When LuBiAl2O6 (space group P4/mmm) (at 2.5 GPa) is calculated with SCAN, the calculated minimum direct energy gap is 3.308 eV.
When SnHfPb2O6 (space group Pmm2, no. 25) (+2% biaxial strain in the (010) plane) is calculated with DFT (PBEsol), the calculated minimum direct energy gap is 2.620 eV.
We ran PW91 on cubic boron arsenide (space group F-43m, no. 216) and found that its calculated minimum direct energy gap is 3.297 eV. Experiment gives BAs (F-43m) a smallest direct gap of 4.12 eV (298 K, ellipsometry).
We ran PBE0 on BaTe2 (space group I4/mcm) and found that its calculated minimum direct energy gap is 2.494 eV.